CoNiAl2 [P21], (001) surface, 4.6 Å film by PBE => density of states within about 0.2 eV of the Fermi level 0.909 states/eV per atom
zinc-blende CdTe [F-43m], (110) surface, 13.8 Å film by PBEsol => surface energy 0.28 J/m²
AlInGa2S6 [R3] by PET-OMat-S (machine-learned potential) => shear modulus (Hill average) 25.29 GPa, Young's modulus (Hill average) 68.59 GPa, highest zone-centre vibration of the computed cell 354.5 cm⁻¹, energy of mixing from InGaS3 and AlGaS3 in the R3c structure 2.320 meV/atom, Poisson's ratio (Hill average) 0.356, longitudinal speed of sound in a polycrystal 5.293 km/s
ZnAl intermetallic [R-3m], (11-20)-oriented surface, 7.2 Å slab by PBE+D3 => work function 3.90 eV
manganese iron telluride (MnFeTe2) [P-4m2], nanosheet, 1L by LDA => cleavage energy 0.36 J/m²
In2AlPAs2 [Cm], neutral indium vacancy (V_In), supercell of 30 atoms by LAK (remark: doubtful: the moment doesn't fit the electron count, so bands are partly filled on this k-mesh) => net spin moment of the cell 1.75 μB, largest spin moment on one atom 0.341 μB
Sn3CGe2 [F222] by PBEsol => lattice constant a 5.729 Å, lattice constant b 5.731 Å, lattice constant c 17.42 Å, density 5.962 g/cm³, mean distance to the nearest neighbour 2.453 Å, mean distance from Sn to its 4 nearest neighbours 2.499 Å
GeSi5C6 [P3m1], neutral copper interstitial defect (Cu_i), 48-atom supercell, elemental reference states by PBEsol+D3(BJ) (remark: doubtful: it includes the strain energy of another functional's geometry) => defect formation energy 5.26 eV